According to r2SCAN+rVV10, Fr3As2Br9 [P-3m1, trigonal] has a ΔHf of -1.22 eV per atom.